Nb3Mo2Rh (P4/mmm) was studied in GGA-PBEsol, where its frequency of the lowest Γ-point optical mode (negative values denote imaginary frequencies) equals 78.06 cm^-1, its ab-plane electron-phonon resistivity at 300 K equals 21.16 μΩ·cm, its phonon-limited electrical resistivity ρ_c at 300 K equals 29.49 μΩ·cm, its electron-phonon mass enhancement parameter λ equals 0.478 and its electron mean free path (EMFP) at 300 K equals 7.917 nm.

Within PET-OMat-S (machine-learned potential), RbK2InCl4 (No. 10) is found to have a ΔH_f of -1.8 eV/atom.